[HSE06] ZnBe2Te3 [Cc]: mean atomic volume = 24.4 A^3/atom